Calculated properties

splitting of adsorbed TaNCl2 into adsorbed TaNCl and one chlorine adatom on the nitrogen-terminated (10-11) plane of epsilon-phase TaN by rev-vdW-DF2 (remark: this method puts whole depositions too far uphill) → surface reaction energy ΔE, each adsorbate in its own cell -0.12 eV
Mo(110) surface with a 1/2 ML (2×1) oxygen overlayer in threefold sites, Mo atom (bonded to 6 F) of intact adsorbed MoF6, coverage 0.89 per nm² by RPBE ΔSCF on r²SCAN+rVV10 geometries (remark: its lab check passed, but had no case like this; partly dissociated, with a bond stretched by over 18%; at best metastable, as a reacted form is lower; a bond of the surface opens; about the mean of a spin-split line; less sure for a transition metal in a compound) → Mo 3d5/2 XPS peak position on a Fermi-referenced binding-energy scale calibrated with one measured line 229.53 eV, Mo 3d5/2 chemical shift referenced to the substrate's own Mo 3d5/2 line 1.64 eV
polar o-ZrO2 with 6.25% of the cations replaced by Yb and 1.56% of the O sites left vacant as compensation, stress-free, one quasi-random Zr30Yb2O63 cell, uniform polarization reversal with oxygen crossing the cation planes, through Pbcm by r²SCAN+rVV10 (remark: not checked against measurements) → polarisation switching barrier 134.9 meV per formula unit, energy difference between the reversed and initial states at fixed dopant positions 2.0 meV per formula unit, spontaneous polarization Ps (half the switched charge along c) 66.5 μC/cm²
adsorbed AlCl3F on Al-terminated Al3Ti(110) by RPBE//rev-vdW-DF2 (remark: the same calculation in rev-vdW-DF2 missed its lab check; some starts fell apart, so it may be short-lived) → formation energy referenced to solid Al and gas-phase HCl, HF and H2 -5.20 eV
oxygen vacancy near the a-SiO2/a-InGaZnO4 interface, 4.1 Å into the amorphous SiO2 from interface 1, at a site bonded to 2 Si by HISS (remark: one site in one model; not converged with the cell's size; the same calculation in HSE06 missed its lab check) → defect effective U parameter centered on charge state +1 -0.44 eV
monoclinic (P21/c) HfO2 with Al on 6.25% of the cation sites and compensating vacancies on 1.56% of the O sites, clamped to the polar phase's (001) plane at -3% biaxial strain, in its own lowest orientation, one quasi-random Hf30Al2O63 cell by DFT (r2SCAN) (remark: not checked against measurements) → tr(ε^S)/3 (static, relative) 16.9, static permittivity normal to the film at fixed strain, with its long axis along the film's normal and its twofold axis in the film's plane 14.8, orientationally averaged ε∞ 4.50, lowest principal static dielectric constant at constant strain 14.1, middle eigenvalue of the static dielectric tensor at fixed strain 17.8, largest principal low-frequency dielectric constant, clamped (fixed strain) 18.9
clean (0001) facet of Ru, reaction Ru(tmm)(CO)3 → C7H5O3Ru* + H* (by C-H scission; Ru(tmm)(CO)3 = tricarbonyl(trimethylenemethane)ruthenium) at a full inhibitor layer of methanesulfonic acid (bound by MeSO3H → CH3SO3* + ½ H2; 5.7 per nm²), 1.57 nm² cell by rev-vdW-DF2//r²SCAN+rVV10 (remark: not checked against measurements; a higher saddle may lie on the way; an inhibitor lifts off the surface, over an unknown barrier; includes a rearrangement of the surface; the inhibitors move aside, over an unknown barrier) → transition-state energy relative to the separated reactants 2.34 eV, activation barrier from the adsorbed state 2.67 eV, ΔETS, inhibited minus uninhibited surface, each at its best site 5.38 eV
Mo substituting for Nb at a (11-20)-oriented 180° domain wall in R3c LiNbO3, the Y wall, charge +1, defect at (0, 0, 0) of the non-polar parent's rhombohedral cell, one defect per 82 Å² of wall by r²SCAN+rVV10 (remark: not checked against measurements) → domain-wall motion barrier without the defect, for the same wall area 0.212 eV
zincblende gallium arsenide [F-43m], O_i center, charge 0, atom: O with 1 As at 1.76 Å and 1 Ga at 1.83 Å, part of the defect by DFT (r2SCAN) → ground-state q_Bader(O) -1.17 e
alpha-quartz germanium dioxide [P3121], N_O center, charge 0, spin 1/2, about C1 symmetry by PBEsol on HSE06 geometries → net unpaired spin on all germanium atoms combined 0.00 electrons, net unpaired spin on all nitrogen atoms combined 0.87 electrons, net unpaired spin on all oxygen atoms combined 0.13 electrons
h-BN-like AlN with 8.33% Sc substitution on the cation sublattice, layers constrained to be planar, clamped to the wurtzite phase's (0001) plane at +1% biaxial strain, one quasi-random Al44Sc4N48 cell by HSE06 on r²SCAN+rVV10 geometries (remark: this method missed its lab check) → computed electronic band gap (counting any defect levels) 3.9 eV
aqueous oxidation of the Ge-Ge bond of Ge(GeH3)(OH)2-GeH3 (a cluster model of germanium) by peracetic acid with HF, 3 further explicit waters, etchant at 1 mol/L, its parts already together, multistep oxidation by LC-ωPBE-D3(BJ)/SMD//B3LYP-D4 (remark: this method missed its lab check; no saddle was found, so a constrained structure stands in for it) → free energy of the Ge–O bond-forming transition state TS1 relative to the isolated reactants at 25 °C 50.7 kJ mol⁻¹
clean (110) facet of W, reaction [C6H13S]* + Mo(CO)6 → [C6H13S]Mo(CO)5* + CO at a full inhibitor layer of hexanethiol (bound by HexSH → C6H13S* + ½ H2; 6.1 per nm²), less one molecule per cell,, 1.48 nm² cell, gas at 10 Pa by transition-state theory on rev-vdW-DF2//r²SCAN+rVV10 (remark: not checked against measurements; a lower path may exist; from a constrained structure, not a true saddle; the reference layer relaxed to a lower form; the top may be a constrained point on the way into the layer; with estimated vibrations) → log10 of the rate constant from the adsorbed state in s⁻¹ at 250 °C -22.2
gas-phase reaction Pt(MeCp)Me3 + H2O → Pt(MeCp)Me2(OH) + CH4 by transition-state theory on r²SCAN-D4//PBE0-D3(BJ) (remark: not checked against measurements; the barrier from the reactants' complex may be much higher) → log10(k′/s⁻¹), with k′ the pseudo-first-order rate constant at 100 Pa co-reactant and 200 °C -13.8, log10(k′/s⁻¹), with k′ the pseudo-first-order rate constant at 100 Pa co-reactant and 300 °C -11.0, log10(k′/s⁻¹), with k′ the pseudo-first-order rate constant at 100 Pa co-reactant and 400 °C -9.0
gaseous ZrCp2⁻, quartet, anion of: bis(cyclopentadienyl)zirconium by ωB97X-D3(BJ) → q_Hirshfeld(Zr) -0.02 e, Hirshfeld charge per Cp ligand -0.49 e, Hirshfeld atomic spin population of zirconium 2.06, Hirshfeld spin population on each cyclopentadienyl ligand 0.47
Si dangling bond (backed by two Ge and one Si) with added OH near the interface of HfO2/SiO2 on Si0.75Ge0.25(001) strained to Si, 0.6 Å into the Si0.75Ge0.25 from interface 4, the lower (001) face of Si0.75Ge0.25 against SiO2 by hybrid DFT (HSE06) (remark: one site in one model; shallow levels aren't counted; a lower structure may be missing) → charge state stable throughout the band gap of Si0.75Ge0.25 0.00 e